bare Ru(0001) vs. a-HfO2 (6.7 OH/nm²), initial uptake of HfCl4 after the inhibitor butylphosphonic acid (100 Pa; a layer with a one-molecule gap in each cell wherever it stays), precursor at 10 Pa | transition-state theory on rev-vdW-DF2//r²SCAN+rVV10 (no better than guessing on published processes) (remark: this method missed its lab check on sticking probabilities; first steps on ideal surfaces, not a film's selectivity; one patch of a glass that a learned potential made; this approach missed its lab check on selectivity; uptake on HfO2 may be too high; uptake on Ru(0001) is rough) | orders of magnitude by which uptake on Ru(0001) is faster than on HfO2 at 150 °C -23.7 | orders of magnitude by which uptake on Ru(0001) is faster than on HfO2 at 250 °C -19.8